Compound, System, Functional, Remark, Initial-state O 1s core-level shift (CLS) from the mean O binding energy in the defect-free film [eV], "O 1s binding energy shift in the initial-state approximation, relative to the same atom without the defect [eV]"
low-density amorphous InGaZnO4 (5.53 g/cm³), "O atom (bonded to 3 In and 1 Zn; 3.69 Å from the defect) at interstitial H (charge -1; as a hydroxyl; nearest metals In at 2.6 Å, In at 2.7 Å, In at 2.9 Å, Ga at 3.1 Å and In at 3.3 Å)", DFT-r2SCAN, "not checked against measurements; a learned potential made the glass; metals trap two of the electrons, and in HSE06 such forms are almost never as stable as charge +1; without the cell's charged background, about 0.2 eV higher per unit of positive charge; with the core hole its sign may differ", -0.12, -0.06